Simulation summary

- orthorhombic Y5Ru2Ga (Fmmm, #69), point defect In_Ga, substitution level 1/4: PET-MAD-S 1.6 (machine-learned potential) substitution energy E_sub -0.1 eV
- MgNbIrNi (F-43m): AM05 DOS near E_F (about ±0.4 eV) 0.869 states/eV per atom